{"compound": "WMoSe4", "space_group": "Pmma", "system": "sheet, 2 layers", "method": "LDA", "valence band maximum below the vacuum level [eV]": 5.3}
{"compound": "HfGeO₄", "space_group": "Cmmm", "system": "(100) surface, 13.2 Å thick film", "method": "PBE", "valence band maximum below the vacuum level [eV]": 7.8}
{"compound": "NiNbO₄", "space_group": "P2/c", "system": "(001) surface, 9.9 Å thick film", "method": "HSE06", "remark": "doubtful: this k-mesh is coarse for a metal", "valence band maximum below the vacuum level [eV]": 8.6}
{"compound": "ordered Si₀.₅Ge₀.₂₅Sn₀.₂₅", "space_group": "Pmma", "system": "(100) surface, 8.0 Å slab, dangling bonds saturated with H", "method": "PBE", "valence band maximum below the vacuum level [eV]": 4.4}
{"compound": "ordered In₀.₅Ga₀.₅Se", "space_group": "Cm", "system": "2D sheet, 2-layer stack", "method": "PBE+D3", "remark": "doubtful", "valence band maximum below the vacuum level [eV]": 5.6}
{"compound": "β-Si₃N₄", "system": "(0001) surface, 4.4 Å thick film", "method": "HSE06@PBE", "valence band maximum below the vacuum level [eV]": 6.7}
{"compound": "In2Ga3P5", "space_group": "R3m", "system": "(11-20) surface, 5.9 Å film", "method": "LDA", "valence band maximum below the vacuum level [eV]": 5.4}
{"compound": "BiTeI", "space_group": "P3m1", "system": "2D sheet, 2-layer stack", "method": "r²SCAN+D3(BJ)", "remark": "doubtful", "valence band maximum below the vacuum level [eV]": 5.3}
{"compound": "HfZr₂SnSe₈", "space_group": "C2/m", "system": "2D sheet, layer count 1", "method": "PBE+D3(BJ)", "valence band maximum below the vacuum level [eV]": 5.6}
{"compound": "ordered GeS₀.₂Te₀.₈", "space_group": "Cm", "system": "(010) surface, 6.1 Å thick film", "method": "HSE06", "valence band maximum below the vacuum level [eV]": 4.9}
{"compound": "orthorhombic ZnSiN2", "space_group": "Pna21", "system": "(100) surface, 13.1 Å film", "method": "PBEsol", "valence band maximum below the vacuum level [eV]": 5.6}
{"compound": "ordered Hf₀.₅Ti₀.₅O₂", "space_group": "P2₁/m", "system": "(010) surface, 3.8 Å thick film", "method": "HSEsol", "valence band maximum below the vacuum level [eV]": 8.8}
{"compound": "Cs₂O", "space_group": "R-3m", "system": "(11-20) surface, 4.3 Å thick film", "method": "HSE06@PBE", "valence band maximum below the vacuum level [eV]": 3.2}
{"compound": "1T-SnS₂", "system": "2D sheet, layer count 1", "method": "PBE+D3(BJ)", "valence band maximum below the vacuum level [eV]": 6.8, "observed": "SnS2 (P-3m1): ionisation energy 6.44 eV (single crystal, 300 K, slight surface contamination, possible band bending, XPS)"}
{"compound": "stranskiite (CuZn₂As₂O₈)", "system": "(001) surface, 6.3 Å thick film", "method": "r²SCAN", "valence band maximum below the vacuum level [eV]": 7.8}
{"compound": "WSeTe", "space_group": "P-3m1", "system": "2D sheet, 3-layer stack", "method": "HSE06@PBE", "remark": "doubtful", "valence band maximum below the vacuum level [eV]": 5.0}